- B$_{2}$O$_{3}$-II: QSGW least direct gap by QSGW 13.74 eV
- AlBe$_{2}$MnNb$_{2}$ in No. 63, double counting: fixed, bands: r2scan, kelvin: 600: r2SCAN+DMFT at 600 K with a fixed double counting, paramagnetic paramagnet's gap by DMFT 0.0 eV, mass enhancement by DMFT 1.30, electronic heat capacity coefficient γ by DMFT, per formula unit 10.3 mJ/(mol K²), paramagnet's largest lasting local moment along one axis by DMFT 0.60 μB, largest instantaneous local moment along one axis by DMFT 2.05 μB
- Zn in No. 191: r2SCAN+rVV10 magnetic moment 0.00 μB per atom
- CuSc2Te2F4 in Pmm2: r2SCAN+rVV10 density 4.37 g/cm³, energy above competing phases 63 meV/atom, cohesive energy 5.10 eV/atom, states at Fermi level 0.18 per eV per atom
- BiLaSbO$_{6}$ in No. 14: r2SCAN+rVV10 formation energy -2.14 eV per atom
- AsSe2 in P21: r2SCAN+rVV10 magnetic moment 0.00 μB per atom
- InGdO$_{2}$ in No. 166: DFT-r2SCAN theoretical least direct gap 1.19 eV
- Sc3MoN5 in R-3m: DFT-r2SCAN formation energy -1.50 eV per atom